DFT results

Calculations on V_O defect in a stack of m-HfO2(010) sandwiched between TiN(001) electrodes, with added O at an areal density of 3.7 nm⁻² (site in the monoclinic-phase HfO2 film with 3 Hf bonds, 4.7 Å from the electrode's outermost plane at interface 2, 9.4×10¹³ cm⁻²) with HSE06 hybrid DFT (remark: one site in one model; only metastable here; another charge is nearly as low) yield a charge state of the defect when the electrode sets the Fermi level of 1 e, a Bader electron transfer from the defect to the electrode of 0.55 and a shortest Hf···Hf distance across the vacancy site of 3.55 angstrom.